Relaxed structures from a DFT study of In on Cd's site at the Te core of the 30° Shockley partial in CdTe (F-43m)

They can include metastable forms and reference structures, such as a clean host or a free molecule. Learned potentials proposed many of the starting structures, and made any amorphous part.

The defect in the dipole's cell (Cd287InTe288, charge +3), relaxed in r2SCAN:
576
Lattice="24.8616 -22.7179 1.0841 23.4425 22.7179 -1.3517 0 0 18.5481" pbc="T T T"
Cd 33.171 11.837 -0.661
Cd 17.09 11.773 -0.553
Te 27.88 7.078 -0.454
Cd 30.539 8.043 -0.527
Te 22.474 10.844 -0.486
Te 30.511 10.872 -0.546
Cd 25.152 11.793 -0.485
Te 17.125 14.63 -0.548
Te 25.169 14.635 -0.456
Cd 19.818 15.563 -0.466
Cd 27.841 15.593 -0.498
Cd 27.956 4.248 -0.361
Cd 22.492 8.003 -0.449
Te 19.89 18.414 -0.379
Te 27.892 18.434 -0.404
Cd 22.581 19.378 -0.353
Cd 25.514 0.464 -0.16
Cd 33.47 0.509 -0.146
Cd 31.095 -3.349 0.096
Te 36.622 -4.201 0.199
Te 17.765 -8.04 0.339
Cd 36.6 -7.082 0.319
Cd 15.031 -3.335 0.319
Cd 12.403 -7.149 0.598
Cd 39.334 -3.378 0.611
Te 9.725 -8.056 0.742
Te 12.391 -4.327 0.662
Cd 7.116 -3.318 0.866
Te 39.601 -0.502 0.924
Te 47.626 -0.496 0.89
Cd 44.969 0.469 0.936
Te 7.24 -0.473 1.035
Cd 4.589 0.512 1.109
Te 4.88 3.335 1.334
Cd 39.956 4.37 1.329
Cd 7.574 4.29 1.351
Te 7.654 7.123 1.445
Te 39.931 7.174 1.411
Cd 37.231 0.753 1.567
Te 13.159 3.187 1.639
Te 37.254 3.509 1.641
Cd 10.362 8.005 1.552
Cd 34.534 8.112 1.632
Te 34.529 10.928 1.649
Cd 13.07 11.808 1.636
Te 15.764 7.051 1.731
Cd 15.855 4.213 1.788
Te 31.894 7.106 1.789
Cd 18.453 7.997 1.817
Te 18.445 10.844 1.773
Te 26.5 10.86 1.833
Cd 21.13 11.784 1.83
Cd 29.17 11.816 1.777
Te 29.177 14.653 1.814
Te 21.261 3.301 1.927
Cd 31.93 4.284 1.87
Te 23.855 7.076 1.875
Cd 26.528 8.023 1.862
Te 21.16 14.631 1.852
Cd 23.842 15.583 1.867
Cd 26.589 19.402 1.928
Te 29.3 3.286 1.966
Cd 23.939 4.242 1.964
Te 23.912 18.428 1.957
In 13.599 0.371 2.059
Cd 21.511 0.479 2.133
Te 18.85 -0.497 2.156
Te 26.847 -0.494 2.176
Te 34.858 -0.502 2.185
Cd 29.505 0.46 2.164
Te 24.371 -4.258 2.364
Te 32.49 -4.264 2.43
Cd 19.031 -3.325 2.418
Cd 27.048 -3.328 2.359
Te 21.729 -19.419 2.522
Cd 24.41 -18.444 2.453
Te 24.477 -15.609 2.534
Cd 27.159 -14.657 2.509
Te 27.179 -11.816 2.522
Cd 29.863 -10.881 2.54
Te 21.781 -8.031 2.532
Te 29.85 -8.034 2.486
Cd 24.458 -7.096 2.474
Cd 32.538 -7.124 2.544
Cd 35.182 -3.368 2.479
Cd 19.175 -14.62 2.627
Te 35.249 -11.858 2.617
Cd 21.825 -10.865 2.566
Te 16.381 -4.3 2.601
Te 19.144 -11.797 2.669
Te 37.948 -8.044 2.651
Cd 16.424 -7.133 2.669
Cd 13.77 -10.886 2.845
Te 13.756 -8.062 2.901
Cd 40.646 -7.146 2.852
Te 40.705 -4.282 2.929
Cd 11.116 -3.37 3.001
Cd 43.419 -3.361 3.025
Cd 8.402 -7.108 3.07
Te 8.437 -4.27 3.167
Te 43.611 -0.514 3.24
Cd 40.993 0.514 3.249
Te 11.186 -0.503 3.259
Cd 8.538 0.602 3.3
Te 3.339 -0.475 3.455
Cd 0.668 0.478 3.486
Te 41.193 3.318 3.632
Te 8.963 3.372 3.67
Cd 38.59 8.103 3.742
Cd 11.708 4.228 3.893
Te 11.712 7.065 3.887
Te 35.902 7.205 3.94
Cd 35.856 4.408 3.973
Cd 14.408 7.995 4.043
Te 14.411 10.851 3.969
Cd 33.174 11.847 3.977
Te 17.239 3.316 4.145
Cd 30.537 8.046 4.11
Te 30.515 10.877 4.09
Cd 17.1 11.782 4.088
Te 17.13 14.637 4.09
Cd 27.855 15.607 4.14
Te 33.282 3.316 4.195
Cd 19.926 4.262 4.239
Te 19.823 7.091 4.15
Te 27.879 7.078 4.182
Cd 22.509 8.022 4.19
Te 22.483 10.86 4.152
Cd 25.162 11.807 4.153
Te 25.181 14.648 4.182
Cd 19.822 15.565 4.172
Te 27.922 18.45 4.233
Te 25.288 3.291 4.297
Cd 27.949 4.247 4.276
Te 19.891 18.415 4.257
Cd 22.583 19.376 4.281
Te 14.943 -0.473 4.476
Te 22.821 -0.483 4.48
Te 30.859 -0.51 4.497
Cd 17.61 0.529 4.471
Cd 25.491 0.463 4.481
Cd 33.475 0.51 4.494
Cd 28.417 -18.44 4.75
Te 20.355 -4.262 4.747
Te 28.414 -4.264 4.689
Cd 23.024 -3.314 4.677
Cd 31.096 -3.348 4.734
Te 25.733 -19.405 4.765
Cd 20.436 -18.435 4.847
Te 28.499 -15.602 4.825
Cd 25.835 -10.876 4.839
Te 25.806 -8.036 4.795
Cd 28.486 -7.107 4.798
Te 36.622 -4.203 4.834
Te 20.473 -15.606 4.937
Cd 23.153 -14.652 4.856
Cd 31.187 -14.662 4.861
Te 23.155 -11.817 4.882
Te 31.218 -11.817 4.861
Cd 33.915 -10.908 4.938
Te 33.917 -8.044 4.87
Cd 20.436 -7.099 4.853
Cd 15.025 -3.329 4.889
Cd 17.802 -10.867 4.997
Te 17.765 -8.038 4.991
Cd 36.598 -7.085 4.953
Te 15.123 -11.797 5.154
Cd 12.417 -7.143 5.233
Cd 39.333 -3.379 5.247
Te 12.408 -4.31 5.315
Te 9.735 -8.043 5.379
Cd 7.149 -3.297 5.505
Te 47.616 -0.498 5.516
Te 39.602 -0.503 5.561
Cd 44.96 0.472 5.567
Te 7.416 -0.456 5.697
Cd 12.505 0.414 5.702
Cd 4.721 0.488 5.767
Te 4.916 3.323 5.973
Cd 7.612 4.268 6.013
Cd 39.956 4.37 5.966
Te 39.931 7.174 6.048
Te 7.675 7.107 6.096
Cd 37.234 0.754 6.207
Te 13.04 3.204 6.186
Cd 10.387 7.981 6.236
Te 37.254 3.509 6.279
Cd 34.533 8.113 6.267
Te 34.53 10.929 6.284
Cd 13.067 11.815 6.276
Cd 15.757 4.144 6.413
Te 15.742 7.008 6.369
Te 31.893 7.106 6.425
Te 18.439 10.829 6.412
Cd 29.17 11.817 6.414
Cd 31.928 4.283 6.506
Te 23.855 7.074 6.513
Cd 18.425 7.977 6.46
Cd 26.528 8.023 6.5
Te 26.501 10.859 6.469
Cd 21.123 11.775 6.47
Te 21.158 14.624 6.489
Te 29.18 14.654 6.451
Cd 23.839 15.578 6.504
Te 21.259 3.296 6.578
Te 29.297 3.285 6.601
Cd 23.936 4.239 6.608
Te 23.912 18.423 6.592
Cd 26.59 19.394 6.56
Te 18.812 -0.495 6.824
Te 26.841 -0.495 6.811
Te 34.862 -0.502 6.824
Cd 21.483 0.471 6.794
Cd 29.5 0.459 6.8
Te 24.371 -4.26 7.001
Cd 27.048 -3.328 6.998
Cd 24.409 -18.444 7.087
Cd 27.157 -14.654 7.142
Te 29.851 -8.034 7.122
Cd 24.457 -7.098 7.112
Te 32.491 -4.263 7.067
Cd 35.184 -3.369 7.116
Cd 18.993 -3.335 7.055
Te 21.728 -19.418 7.157
Te 24.476 -15.61 7.169
Te 27.179 -11.815 7.158
Cd 21.825 -10.863 7.205
Cd 29.862 -10.88 7.173
Te 21.78 -8.03 7.173
Cd 32.539 -7.122 7.175
Te 16.329 -4.252 7.24
Cd 19.176 -14.623 7.266
Te 35.254 -11.874 7.267
Te 19.146 -11.8 7.307
Te 37.948 -8.038 7.288
Cd 16.41 -7.083 7.302
Cd 13.77 -10.876 7.483
Te 13.752 -8.052 7.545
Cd 40.647 -7.143 7.489
Te 40.706 -4.279 7.565
Cd 8.405 -7.106 7.711
Cd 43.42 -3.359 7.661
Cd 11.121 -3.346 7.665
Te 8.445 -4.269 7.811
Te 43.613 -0.512 7.876
Cd 40.995 0.513 7.886
Te 11.416 -0.563 8.047
Te 3.328 -0.48 8.046
Cd 0.66 0.482 8.099
Cd 8.712 0.505 8.07
Te 8.982 3.313 8.333
Te 41.194 3.318 8.268
Cd 38.587 8.104 8.378
Cd 11.741 4.096 8.553
Cd 35.854 4.408 8.609
Te 11.727 6.977 8.553
Te 35.9 7.206 8.576
Te 14.408 10.844 8.603
Cd 33.166 11.827 8.614
Cd 14.393 7.986 8.673
Cd 30.534 8.038 8.747
Te 30.506 10.867 8.728
Cd 17.095 11.781 8.722
Te 17.128 14.636 8.726
Te 17.157 3.278 8.778
Te 33.28 3.315 8.831
Te 19.804 7.056 8.783
Te 27.875 7.074 8.82
Cd 22.488 8 8.825
Te 22.475 10.842 8.788
Cd 25.152 11.793 8.789
Te 25.172 14.635 8.818
Cd 19.821 15.567 8.807
Cd 27.845 15.594 8.778
Te 25.289 3.288 8.935
Cd 19.857 4.215 8.871
Cd 27.949 4.244 8.914
Te 19.893 18.416 8.892
Te 27.905 18.435 8.87
Cd 22.585 19.379 8.915
Te 14.662 -0.589 9.053
Te 22.822 -0.489 9.118
Te 30.856 -0.514 9.133
Cd 17.366 0.465 9.066
Cd 25.49 0.46 9.119
Cd 33.472 0.509 9.13
Te 28.414 -4.267 9.326
Cd 23.015 -3.321 9.311
Te 25.736 -19.405 9.397
Cd 28.423 -18.442 9.372
Te 25.807 -8.036 9.433
Cd 28.488 -7.11 9.436
Te 20.345 -4.259 9.378
Cd 31.097 -3.352 9.372
Cd 20.437 -18.436 9.485
Te 28.497 -15.604 9.454
Cd 23.155 -14.653 9.494
Cd 31.181 -14.655 9.487
Te 23.156 -11.817 9.52
Te 31.217 -11.811 9.494
Cd 25.836 -10.876 9.478
Te 33.917 -8.032 9.505
Cd 20.428 -7.094 9.49
Te 36.623 -4.201 9.472
Te 20.475 -15.606 9.576
Cd 17.798 -10.861 9.628
Cd 33.911 -10.891 9.567
Te 17.756 -8.032 9.612
Cd 36.601 -7.082 9.592
Cd 14.971 -3.341 9.598
Te 15.121 -11.797 9.789
Cd 12.396 -7.167 9.886
Cd 39.334 -3.378 9.884
Te 9.716 -8.067 10.019
Te 12.358 -4.351 9.995
Te 47.627 -0.495 10.145
Cd 7.133 -3.32 10.151
Te 39.6 -0.502 10.196
Cd 44.969 0.47 10.202
Te 7.297 -0.476 10.311
Cd 4.635 0.506 10.372
Te 4.899 3.33 10.606
Cd 7.598 4.273 10.639
Cd 39.955 4.37 10.602
Te 7.666 7.113 10.719
Te 39.93 7.174 10.683
Cd 37.231 0.754 10.841
Cd 10.372 8.008 10.832
Te 13.13 3.203 10.923
Te 37.253 3.509 10.914
Cd 34.532 8.107 10.907
Te 34.526 10.922 10.924
Cd 13.072 11.811 10.913
Te 15.768 7.071 11.008
Te 18.448 10.85 11.047
Cd 15.778 4.229 11.079
Cd 31.928 4.28 11.143
Te 23.846 7.066 11.149
Te 31.892 7.102 11.063
Cd 18.456 8.003 11.095
Cd 26.519 8.015 11.136
Te 26.494 10.851 11.107
Cd 21.133 11.786 11.104
Cd 29.163 11.807 11.053
Te 21.16 14.632 11.125
Te 29.168 14.643 11.091
Cd 23.841 15.583 11.14
Te 21.239 3.291 11.203
Te 29.297 3.283 11.238
Cd 23.92 4.23 11.239
Te 23.909 18.427 11.228
Cd 26.585 19.4 11.197
Te 18.74 -0.489 11.402
Te 26.84 -0.498 11.447
Cd 13.63 0.395 11.439
Cd 21.423 0.462 11.394
Cd 29.499 0.457 11.437
Te 34.86 -0.503 11.46
Te 24.367 -4.259 11.637
Cd 27.044 -3.331 11.632
Cd 24.413 -18.446 11.721
Cd 24.454 -7.096 11.747
Te 32.493 -4.268 11.705
Cd 18.988 -3.315 11.685
Te 21.731 -19.419 11.793
Te 24.48 -15.611 11.805
Cd 27.163 -14.659 11.778
Te 27.182 -11.819 11.795
Cd 21.822 -10.863 11.839
Cd 29.866 -10.884 11.813
Te 21.778 -8.03 11.806
Te 29.853 -8.037 11.76
Cd 32.541 -7.128 11.819
Cd 35.184 -3.369 11.755
Cd 19.173 -14.618 11.9
Te 35.251 -11.854 11.893
Te 19.142 -11.795 11.94
Te 37.949 -8.04 11.926
Cd 16.411 -7.122 11.942
Te 16.346 -4.294 11.876
Cd 13.768 -10.891 12.124
Cd 40.647 -7.144 12.126
Te 13.751 -8.07 12.187
Te 40.705 -4.28 12.202
Cd 8.394 -7.12 12.35
Cd 43.42 -3.36 12.296
Cd 11.086 -3.311 12.337
Te 8.426 -4.288 12.454
Te 43.612 -0.512 12.508
Cd 40.994 0.513 12.52
Te 11.164 -0.495 12.569
Cd 8.557 0.567 12.64
Te 3.324 -0.476 12.693
Cd 0.656 0.48 12.742
Te 41.193 3.318 12.904
Te 8.959 3.358 12.962
Cd 38.59 8.098 13.017
Cd 11.711 4.232 13.155
Cd 35.856 4.405 13.248
Te 11.706 7.074 13.176
Te 35.901 7.203 13.215
Te 14.411 10.853 13.247
Cd 14.402 7.994 13.32
Cd 33.171 11.838 13.252
Te 17.214 3.302 13.408
Te 19.818 7.082 13.426
Cd 30.533 8.04 13.383
Te 22.477 10.853 13.427
Te 30.511 10.869 13.365
Cd 17.098 11.783 13.363
Cd 25.155 11.798 13.428
Te 17.129 14.638 13.364
Cd 19.821 15.565 13.445
Cd 27.842 15.597 13.415
Te 33.281 3.314 13.468
Cd 19.894 4.25 13.515
Cd 27.944 4.241 13.548
Te 27.874 7.073 13.455
Cd 22.502 8.014 13.466
Te 25.169 14.639 13.457
Te 19.888 18.415 13.53
Te 27.894 18.437 13.509
Te 25.283 3.287 13.566
Cd 22.58 19.376 13.552
Te 22.794 -0.484 13.727
Cd 25.468 0.457 13.742
Te 30.859 -0.513 13.767
Cd 17.537 0.505 13.777
Cd 33.475 0.509 13.767
Cd 23.009 -3.313 13.944
Te 14.905 -0.499 13.872
Te 25.732 -19.406 14.035
Cd 28.417 -18.44 14.014
Te 20.34 -4.255 14.004
Te 28.413 -4.266 13.96
Cd 31.096 -3.35 14.007
Cd 20.436 -18.436 14.118
Te 28.502 -15.602 14.095
Cd 23.154 -14.653 14.127
Cd 31.193 -14.665 14.128
Te 31.22 -11.819 14.135
Cd 25.835 -10.877 14.11
Te 25.806 -8.037 14.067
Te 33.919 -8.046 14.147
Cd 20.428 -7.091 14.122
Cd 28.486 -7.109 14.07
Te 36.623 -4.204 14.11
Te 20.473 -15.606 14.208
Te 23.155 -11.818 14.153
Cd 33.918 -10.911 14.217
Cd 36.599 -7.086 14.229
Cd 15.009 -3.307 14.185
Cd 17.801 -10.866 14.269
Te 17.76 -8.038 14.26
Te 15.125 -11.803 14.429
Cd 12.405 -7.137 14.515
Cd 39.334 -3.379 14.522
Te 12.395 -4.314 14.617
Te 9.728 -8.056 14.656
Cd 7.119 -3.307 14.776
Te 39.606 -0.503 14.836
Te 47.612 -0.497 14.781
Cd 44.957 0.471 14.837
Te 7.286 -0.469 14.952
Cd 12.425 0.348 15.04
Cd 4.628 0.504 15.035
Te 4.892 3.33 15.248
Cd 39.957 4.367 15.24
Cd 7.595 4.271 15.281
Te 39.933 7.171 15.323
Te 7.667 7.109 15.373
Cd 37.236 0.752 15.481
Te 13.034 3.169 15.451
Cd 10.383 7.975 15.522
Cd 34.533 8.11 15.542
Te 37.255 3.508 15.553
Te 15.739 6.991 15.642
Te 34.529 10.925 15.56
Cd 13.065 11.812 15.553
Cd 15.743 4.119 15.685
Te 31.893 7.104 15.699
Cd 18.417 7.97 15.733
Te 18.434 10.823 15.686
Te 26.498 10.856 15.744
Cd 21.118 11.771 15.743
Cd 29.167 11.811 15.688
Te 29.171 14.647 15.726
Te 21.264 3.297 15.843
Cd 31.928 4.282 15.779
Te 23.856 7.074 15.788
Cd 26.529 8.02 15.774
Te 21.151 14.62 15.764
Cd 23.831 15.575 15.779
Cd 26.572 19.392 15.836
Te 29.297 3.284 15.873
Cd 23.939 4.24 15.88
Te 23.897 18.42 15.867
Te 18.836 -0.489 16.104
Te 26.837 -0.495 16.069
Te 34.862 -0.502 16.097
Cd 21.5 0.473 16.062
Cd 29.496 0.458 16.067
Te 24.367 -4.259 16.266
Te 32.491 -4.263 16.34
Cd 18.999 -3.323 16.324
Cd 27.044 -3.328 16.267
Te 21.726 -19.418 16.43
Cd 24.406 -18.444 16.357
Te 24.476 -15.609 16.44
Cd 27.157 -14.655 16.41
Te 27.178 -11.815 16.43
Cd 29.862 -10.879 16.444
Te 21.779 -8.029 16.438
Te 29.85 -8.033 16.395
Cd 24.456 -7.097 16.381
Cd 32.538 -7.121 16.449
Cd 35.183 -3.369 16.391
Cd 19.177 -14.624 16.538
Te 35.253 -11.878 16.549
Cd 21.825 -10.863 16.475
Te 16.345 -4.269 16.51
Te 19.147 -11.801 16.578
Te 37.947 -8.041 16.565
Cd 16.412 -7.097 16.58
Cd 13.77 -10.883 16.756
Te 13.754 -8.061 16.816
Cd 40.646 -7.144 16.764
Te 40.706 -4.28 16.84
Cd 43.42 -3.359 16.936
Cd 11.07 -3.273 16.917
Cd 8.395 -7.112 16.982
Te 8.421 -4.28 17.082
Te 43.618 -0.512 17.153
Cd 40.999 0.512 17.162
Te 3.288 -0.482 17.331
Cd 8.616 0.464 17.288
Te 11.245 -0.522 17.38
Cd 0.628 0.484 17.379
Te 41.195 3.317 17.543
Te 8.927 3.288 17.608
Cd 38.589 8.101 17.652
Cd 11.676 4.062 17.75
Te 11.722 6.945 17.839
Cd 35.854 4.407 17.884
Te 35.9 7.205 17.851
Cd 14.388 7.968 17.938
Te 14.404 10.828 17.878
Te 17.192 3.255 18.037
Te 33.279 3.316 18.105
Cd 19.875 4.221 18.139
Te 19.808 7.06 18.055
Te 25.296 3.291 18.207
Te 14.798 -0.575 18.302
Te 22.849 -0.488 18.383
Te 30.853 -0.511 18.403
Cd 17.452 0.439 18.406
Cd 28.406 -18.435 18.647
Te 20.356 -4.263 18.643
Te 28.411 -4.264 18.597
Cd 23.024 -3.32 18.583
Te 25.722 -19.404 18.672
Te 28.488 -15.598 18.73
Te 25.805 -8.035 18.704
Cd 28.486 -7.108 18.708
Cd 20.437 -18.436 18.759
Te 20.476 -15.606 18.849
Cd 23.156 -14.653 18.767
Cd 31.171 -14.649 18.757
Te 23.156 -11.817 18.791
Te 31.213 -11.806 18.769
Cd 25.836 -10.876 18.75
Cd 33.907 -10.888 18.842
Te 33.915 -8.03 18.78
Cd 20.436 -7.097 18.762
Cd 17.802 -10.868 18.902
Te 15.124 -11.8 19.063
